RhPt2Al3 [P4/mmm], (110) surface, 4.1 Å film by optB86b-vdW → theoretical band gap 0.0 eV
barium nickel oxide BaNi4O8 [R-3m], point defect Bi_Ni (site 1 of 2), 6.25% Bi by PBEsol → density of electronic states g(E) within roughly 0.4 eV on either side of the Fermi level 0.462 states/eV per atom, spin polarization P close to the Fermi level 46.19 %, net spin magnetic moment per cell 8.994 μB, highest spin moment of any atom 0.681 μB
SrRuNiO6 [P312] by PBEsol+DMFT → largest persistent d-electron local moment in the paramagnet 1.396 μB, largest instantaneous d-shell magnetic moment 2.074 μB
Mn2Ge [P63/mmc], Si substituting for Ge, 1 in 12 by r2SCAN → density of electronic states g(E) within roughly 0.4 eV on either side of the Fermi level 0.538 states/eV per atom, spin polarization P close to the Fermi level -18.29 %, net spin magnetic moment per cell 76.18 μB, highest spin moment of any atom 3.432 μB
In2Al2NAs3 [Amm2] by SOGGA → density of electronic states g(E) within roughly 0.4 eV on either side of the Fermi level 0.177 states/eV per atom
Ba4Zn intermetallic [I4/m] by HSE06 → cell volume per atom 53 Å³/atom
Nb3As2P [Imm2], (010)-oriented surface, 10.2 Å film by GAM (remark: doubtful: it includes the strain energy of another functional's geometry) → surface formation energy 2.4 J m⁻²
SrMgZnGa2 [I-4m2], Li substituting for Ga, 1 in 10 by HISS → density of electronic states g(E) within roughly 0.4 eV on either side of the Fermi level 0.376 states/eV per atom
Y3Ir2NiAl3 [P31m], neutral Y vacancy, 27-atom cell by r2SCAN → mean outward NN displacement Δr around the defect -0.045 Å, maximum host-atom displacement 0.113 Å
TiV2Co9 intermetallic [P4/mmm], point defect Nb_V, 1 in 8 by PBEsol → substitution energy 0.2 eV
Zr2AsN [P4/mmm], (110)-oriented surface, 10.1 Å film by rev-vdW-DF2 (remark: doubtful: it includes the strain energy of another functional's geometry) → surface formation energy 0.0 J m⁻²
yttrium iridium germanide Y4Ir7Ge6 [Im-3m] by PBEsol → formation energy from the elements -0.9 eV atom⁻¹